When the gas-phase reaction GaFCl2 → GaCl2 + F is calculated with CCSD(T)//PBE0-D3(BJ) (remark: not checked against measurements), the bond dissociation enthalpy at 298 K is 509.8 kJ/mol.